{"compound": "Zr2PdNaF11", "space_group": "C2/m, no. 12", "method": "DFT (r2SCAN)", "Zr–F nearest-neighbor distance [angstrom]": 1.96, "Pd–F nearest-neighbor distance [angstrom]": 2.16, "Na–F nearest-neighbor distance [angstrom]": 2.22}
{"compound": "BaSi2B2O8", "space_group": "Pnma, no. 62", "method": "DFT (r2SCAN)", "B–O nearest-neighbor distance [angstrom]": 1.46, "Si–O nearest-neighbor distance [angstrom]": 1.61, "Ba–O nearest-neighbor distance [angstrom]": 2.66}